r2SCAN gives a nearest-neighbor Ta_Hf–V_Hf pair in HfZrO4 in Pc, no. 7 (polar orthorhombic phase, alternating Hf/Zr (001) layers, charge state -3) (remark: such values missed their lab check) an O 1s XPS binding energy shift from the pristine host (initial-state approximation, one atom 3.1 Å away from the defect center) of -1.08 eV, an O 1s XPS binding energy shift from the pristine host (initial-state approximation, one atom 3.2 Å away from the defect center) of -0.87 eV, an O 1s XPS binding energy shift from the pristine host (initial-state approximation, one atom 3.3 Å away from the defect center) of -0.90 eV, an O 1s XPS binding energy shift from the pristine host (initial-state approximation, one atom 3.4 Å away from the defect center) of -0.33 eV, an O 1s binding energy shift from the defect-free crystal in the initial-state approximation, for one atom 3.8 Å from the defect centre (lower value of 2 site types at this distance) of -1.07 eV and an initial-state O 1s core-level binding energy shift relative to the pristine crystal for an atom 3.8 Å from the defect center (higher value of 2 inequivalent site types at that distance) of -0.12 eV.

r2SCAN gives a nearest-neighbor C_O–La_Hf pair in m-HfO2 (charge state +3, at the O site coordinated by 3 Hf at 2.04–2.14 Å) (remark: such values missed their lab check) an initial-state O 1s core-level shift (ΔBE) from pristine bulk for one atom in the shell 2.9 Å from the defect center, ranked 2nd of the shell's 3 site classes by decreasing value of 0.57 eV, an initial-state ΔEB(O 1s), defective minus perfect crystal, for a single atom 2.9 Å from the defect centre (highest signed value of 3 site types there) of 3.27 eV, an O 1s XPS binding energy shift from the pristine host (initial-state approximation, one atom 3.3 Å away from the defect center) of 0.17 eV, an O 1s XPS binding energy shift from the pristine host (initial-state approximation, one atom 3.5 Å away from the defect center) of 0.86 eV, an O 1s binding energy shift from the defect-free crystal in the initial-state approximation, for one atom 3.7 Å from the defect centre (lower value of 2 site types at this distance) of 0.24 eV and an initial-state O 1s core-level binding energy shift relative to the pristine crystal for an atom 3.7 Å from the defect center (higher value of 2 inequivalent site types at that distance) of 0.69 eV.

r2SCAN gives a nearest-neighbor Ga_Zr–Ga_Zr pair in monoclinic ZrO2 in P21/c, no. 14 (q = 0) (remark: such values missed their lab check) an O 1s binding energy shift from the defect-free crystal in the initial-state approximation, for one atom 3.1 Å from the defect centre (lower value of 2 site types at this distance) of -0.55 eV, an initial-state O 1s core-level binding energy shift relative to the pristine crystal for an atom 3.1 Å from the defect center (higher value of 2 inequivalent site types at that distance) of -0.48 eV, an O 1s binding energy shift from the defect-free crystal in the initial-state approximation, for one atom 3.2 Å from the defect centre (lower value of 2 site types at this distance) of -0.31 eV, an initial-state O 1s core-level binding energy shift relative to the pristine crystal for an atom 3.2 Å from the defect center (higher value of 2 inequivalent site types at that distance) of -0.02 eV, an O 1s XPS binding energy shift from the pristine host (initial-state approximation, one atom 3.8 Å away from the defect center) of 0.23 eV and an O 1s XPS binding energy shift from the pristine host (initial-state approximation, one atom 3.9 Å away from the defect center) of 0.19 eV.

r2SCAN predicts that Hf on Al's site next to a vacancy of O in rhombohedral LaAlO3 in R-3c (charge +1) (remark: such values missed their lab check) has an initial-state contribution to the O 1s XPS binding-energy shift from the pristine crystal, averaged over 4 atoms 2.2 Å from the defect centre of 0.61 eV, an O 1s XPS binding energy shift from the pristine host (initial-state approximation, one atom 3.0 Å away from the defect center) of 0.60 eV, an initial-state contribution to the O 1s XPS binding-energy shift from the pristine crystal, averaged over 2 atoms 3.3 Å from the defect centre of 0.23 eV and an initial-state contribution to the O 1s XPS binding-energy shift from the pristine crystal, averaged over 2 atoms 3.4 Å from the defect centre of 0.23 eV.

r2SCAN gives Zr_Sc in cubic Sc2O3 (charge state -1, at the Sc site coordinated by 6 O at 2.08–2.16 Å) (remark: such values missed their lab check) an initial-state chemical shift of the oxygen 1s binding energy, referenced to the perfect host, for the atom with the 3rd highest value among 3 distinct kinds located 2.1 Å from the centre of the defect of -0.08 eV, an initial-state O 1s core-level shift (ΔBE) from pristine bulk for one atom in the shell 2.1 Å from the defect center, ranked 2nd of the shell's 3 site classes by decreasing value of 0.00 eV, an initial-state ΔEB(O 1s), defective minus perfect crystal, for a single atom 2.1 Å from the defect centre (highest signed value of 3 site types there) of 0.06 eV, an O 1s binding energy shift from the defect-free crystal in the initial-state approximation, for one atom 2.2 Å from the defect centre (lower value of 2 site types at this distance) of -0.03 eV, an initial-state O 1s core-level binding energy shift relative to the pristine crystal for an atom 2.2 Å from the defect center (higher value of 2 inequivalent site types at that distance) of 0.07 eV and an O 1s XPS binding energy shift from the pristine host (initial-state approximation, one atom 2.4 Å away from the defect center) of -0.24 eV.